Calculated properties

Formula; System; Theory; Remark; Y 3d5/2 binding energy (referenced to the vacuum level of the adsorbate-free surface, calibrated to one measured line) [eV]
hydroxylated bixbyite Y2O3(111), with 3.1 bridging OH per nm²; "surface Y atom (bonded to 6 O, and to Cl of the adsorbate; 1.2 Å below the adsorbate-free surface's top heavy atom) beside the adsorbed product of the step O-H* + HfCl4 → O-HfCl3* + HCl, coverage 0.52 per nm²"; r2SCAN ΔSCF on r2SCAN+rVV10 geometries; "its lab check passed, but had no case like this; its calibration, in a metal, may not carry over; the product may have lower forms; less sure for a transition metal in a compound"; 160.67